| crystal | symmetry | system | functional | remark | result |
|---|---|---|---|---|---|
| MgAs2O6 | P-31m | -1.6% uniaxial strain along [11-20] | LDA | - | V/N 9.9 Å³ per atom |
| CrIr₃ | No. 221 | +1% uniaxial strain along [111] | r2SCAN | - | min. optical phonon freq. at Γ (imag. as negative) 124.7 cm⁻¹ |
| K₂CaSn₂S₄ | No. 12 | - | PBEsol | doubtful | static k value 13.1 |
| strontium metatantalate (SrTa₂O₆) | No. 123 | - | LDA | without LO-TO splitting | top zone-centre optical mode 917 cm⁻¹ |